At the HSE06 hybrid DFT level, HK2NbO4 (Cm, monoclinic) shows a calculated direct band gap of 4.16 eV.
According to HSE06 hybrid DFT, LiMnSb (P63mc, hexagonal) has a calculated direct band gap of 1.57 eV.
According to r2SCAN meta-GGA, Cu12Li18P13 (R3, rhombohedral) has a heat of formation of -0.49 eV atom⁻¹.
According to r2SCAN meta-GGA, As2IrRb2 (Amm2, orthorhombic) has a density of 5.68 g/cm³, a decomposition energy ΔEd (compound minus competing phases) of 123 meV atom⁻¹ and an atomisation energy per atom of 3.28 eV atom⁻¹.
According to r2SCAN meta-GGA, Al3B6Cr8 (Cmmm, orthorhombic) has an atomic volume of 9.8 Å^3/atom.
According to at 0 K, r2SCAN, BaKSb (F-43m, cubic) has a largest component of the clamped Pockels tensor of 7.31 pm/V, a maximum clamped electro-optic figure of merit n³r of 95.0 pm/V and a maximum clamped n³r/ε (ε along the applied field) of 10.54 pm/V.
At the r2SCAN+rVV10 level, AlBrCl3Na (Cm, monoclinic) shows a heat of formation of -1.83 eV atom⁻¹.
At the r2SCAN meta-GGA level, Li2Si2O5 (Ccc2) shows a fraction of the full-spectrum IR intensity in the strongest line between 770 and 1250 cm⁻¹ of 16 %, an IR intensity of the strongest mode between 770 and 1250 cm⁻¹ of 957 km/mol per formula unit and a total IR intensity per unit volume between 770 and 1250 cm⁻¹ of 33.46 km/mol per Å³.
According to HSE06 hybrid DFT, BaPtSe6 (R-3, rhombohedral) has a calculated band-gap energy of 1.40 eV.
According to r2SCAN+rVV10, Cs2NiO2 (I4/mmm, tetragonal) has a highest magnetic moment on any atom of 1.26 μB, a saturation magnetisation μ_0M_s of 0.00 T and a min(E_non-FM) − EFM of -5 meV per magnetic atom.
At the r2SCAN meta-GGA level, Ga2Li (Pmma, orthorhombic) shows an atomic volume of 16.8 Å^3/atom.
According to isotropic Eliashberg theory in PBEsol, Ba2CuZn (R3m, rhombohedral) has an isotropic Eliashberg Tc of 0.2 K.
According to BEEF-vdW, GaInYb (P63mc, hexagonal) has an atomic volume of 24.6 Å^3/atom.
At the HSE06 hybrid DFT level, Ba2AgSb (Fm-3m) shows an atomic volume of 36.4 Å^3/atom.
According to HSE06 hybrid DFT, Al2As2K2O7 (P3, trigonal) has a calculated direct band gap of 5.42 eV.
At the r2SCAN+rVV10, for the best-conducting or the mean polarisation level, Hf9Li2Mg4N14 (P-3m1, trigonal) shows a photon energy at which the interband ε2 reaches 1 for the best-conducting or the mean polarization of 1.13 eV.
At the r2SCAN meta-GGA level, Al2BO12P3 (I-4, tetragonal) shows an electronic contribution to the dielectric constant of 2.27, a lowest optical phonon frequency at Γ of 41 1/cm and a highest zone-centre phonon wavenumber with the longitudinal-optical (LO) correction of 1243 1/cm.
At the a fit to the RPA's screening (on r2SCAN's bands) level, LiCaN (Pnma) shows a range-separation parameter of the model dielectric function of 1.26 Å⁻¹.
At the DFT (PBE) level, Ba6HgSn2 (P-62m, hexagonal) shows an atomic volume of 44.5 Å^3/atom.
According to r2SCAN meta-GGA, PaSc3Cd4 (Im-3m) has an atomic volume of 23.5 Å^3/atom.
At the G0W0 from r2SCAN (with r2SCAN's spin-orbit coupling added) level, BiGaO8P2 (C2, monoclinic) shows a calculated spin-orbit-corrected G0W0 minimum direct gap of 6.77 eV and a calculated difference between the direct and fundamental band gaps (G0W0+SOC) of 0.02 eV.
At the r2SCAN+rVV10 level, TlNb3Te3 (P63/m) shows a highest magnetic moment on any atom of 0.48 μB, a saturation magnetisation μ_0M_s of 0.00 T, a magnitude of the spin polarisation P at the Fermi energy of 0.0 % and a min(E_non-FM) − EFM of -24 meV per magnetic atom.
At the HSE06 hybrid DFT level, AsHgS3W2 (P-6m2, hexagonal) shows a heat of formation of -0.56 eV atom⁻¹.
According to r2SCAN, of the electrons alone, at long wavelengths, alpha-lithamide has a refraction index of 1.612 and an optical birefringence of 0.013.